Simulation summary

[DFT-PBEsol] orthorhombic Nb₆Mo₅Al intermetallic (Immm), (001)-oriented surface, 13.6 Å slab: surface energy per unit area = 2.91 J m-2
[DFT-r2SCAN] rhombohedral Ga₂B₅P₆Sb (R3m), neutral antimony on the gallium site (Sb(Ga)) (3-fold site), calculated in a cell of 42 atoms: calculated electronic gap between occupied and empty levels = 0.000 eV
[DFT-HSE06] monoclinic silver bromide Ag₃Br₅ (C2/m): density of electronic states g(E) within roughly 0.4 eV on either side of the Fermi level = 0.277 states/eV per atom
[DFT-HSE06] trigonal tungsten titanium oxide WTi₂O₆ (P3̄1m), (101̄0)-oriented surface, 17.2 Å slab: calculated energy gap = 0.00 eV
[DFT (LDA)] Pd2Ge (I4/mmm), (100) surface, 13.9 Å film: electron work function = 5.00 eV
[DFT-HSE06] cubic rubidium manganese iodide Rb₂MnI₆ (Fm3̄m): formation energy from the elements = -1.02 eV atom⁻¹
[DFT (LDA)] monoclinic La₄N₂O₃ (C2/m) (remark: doubtful: it includes the strain energy of another functional's geometry): formation energy from the elements = -2.59 eV atom⁻¹
[DFT-HSE06] orthorhombic Cd₃Hg₂SeTe₄ (Imm2), (100)-oriented surface, 6.8 Å slab: electron affinity χ = 3.84 eV
[DFT-r2SCAN] Mg7In2Ga2 (C2/m), Cd substituting for In, 1 in 6: energy of substitution = 0.04 eV
[r²SCAN+rVV10] hexagonal tantalum niobium molybdenum selenide Ta₂NbMoSe₈ (P6̄m2), neutral molybdenum on the tantalum site (Mo(Ta)), relative to the pure elements, supercell of 36 atoms: E_f = 0.56 eV
[DFT (LDA)] CaO4Cl2 (Ccce), sheet, 1 layer: m_e* = 0.83 m₀
[MS-B86bl] PtAg5 (P4/mmm), neutral Pt vacancy, 24-atom cell, Pt-rich (remark: doubtful: it includes the strain energy of another functional's geometry): E_f = 0.80 eV
[DFT-PBEsol] pyrochlore Sc₂Mn₂O₇, substitutional rhenium impurity at the manganese site (Re(Mn)), 1 of 8 replaced: net spin magnetisation per cell = 20.1 μB, maximum local spin moment = 2.525 μB
[r²SCAN+D4] cubic Na₃PoF (Pm3̄m), neutral fluorine vacancy (V(F)), calculated in a cell of 40 atoms (remark: doubtful: the moment doesn't fit the electron count, so bands are partly filled on this k-mesh): net spin magnetisation per cell = 0.750 μB, maximum local spin moment = 0.011 μB
[r²SCAN+rVV10] rhombohedral cobalt aluminum fluoride CoAlF₆ (R3̄): magnetization M = 0.50 μB/atom
[DFT-PBEsol] HgZn5Se3Te3 (P3m1), neutral Te interstitial, 36-atom cell, from the pure elements: E_f = 2.17 eV
[DFT-PBEsol] tetragonal zirconium ruthenium germanide Zr₂RuGe₂ (P4/mbm): density of electronic states g(E) within roughly 0.4 eV on either side of the Fermi level = 0.448 states/eV per atom
[MACE-MPA-0 (machine-learned potential)] trigonal Cr₂Mn intermetallic (P3̄m1), (112̄0)-oriented surface, 9.8 Å slab: surface energy per unit area = 2.74 J m-2
[DFT-r2SCAN] trigonal Co₂Pd₃Ni intermetallic (P3m1), (112̄0)-oriented surface, 5.3 Å slab: surface energy per unit area = 1.89 J m-2
[SOGGA] triclinic manganese palladium oxide MnPdO₄ (P1̄): maximum local spin moment = 2.473 μB
[DFT-PBEsol] tetragonal Mg₂GeSiN₄ (I4̄) (remark: doubtful: it relaxed to a cell whose proportions differ from the given one's by over 8%): calculated energy gap = 3.40 eV
[vdW-DF] tetragonal strontium rhodium platinum nitride Sr₂RhPtN (P4/mmm): density of electronic states g(E) within roughly 0.4 eV on either side of the Fermi level = 0.375 states/eV per atom
[PET-OMat-S (machine-learned potential)] tetragonal La₂Fe₂GeSi (P4mm), neutral iron self-interstitial (Feᵢ), relative to the pure elements, supercell of 24 atoms: E_f = 1.87 eV
[DFT-r2SCAN] PdZn8 (I4/mmm), (110) surface, 11.5 Å film: mean nearest-neighbour (NN) spacing = 2.643 Å, slab thickness between the outermost nuclei = 9.659 Å, shortest interatomic distance d_min = 2.603 Å
[PET-OMat-S (machine-learned potential)] orthorhombic Ag₂SiS₃ (Cmc2₁): bulk modulus K = 53 GPa
[optPBE-vdW] Ca3Pt2Au (Cmmm) (remark: doubtful: it includes the strain energy of another functional's geometry): formation energy from the elements = -0.97 eV atom⁻¹
[rSCAN] PbCdSe2 (P63mc), (10-10) surface, 11.0 Å film: electron affinity χ = 3.93 eV
[PET-OMat-S (machine-learned potential)] monoclinic cobalt aluminum silicide Co₄Al₅Si (C2/m), (010)-oriented surface, 5.9 Å slab: surface energy per unit area = 1.76 J m-2
[DFT-r2SCAN] fcc gold, substitutional germanium impurity (Ge(Au)), 1 of 27 replaced: unit-cell edge length a = 4.126 Å, average distance from the dopant site to its 12 nearest neighbors = 2.908 Å, change in average atomic volume = 0.001 %
[DFT (LDA)] HCrO2 (Cc), neutral O interstitial, 32-atom cell: net spin magnetisation per cell = 0.000 μB, maximum local spin moment = 2.698 μB
[DFT-HSE06] ScZr₂Co intermetallic, slab cut parallel to the (100) plane, approximately 9 Å thick, indexed in the unit cell of the ordered structure: calculated energy gap = 0.00 eV
[DFT-PBEsol] tetragonal TaIr₅Al₄ intermetallic (P4/mmm), substitutional titanium impurity at the tantalum site (Ti(Ta)), 1 of 4 replaced (remark: doubtful): density of electronic states g(E) within roughly 0.4 eV on either side of the Fermi level = 0.234 states/eV per atom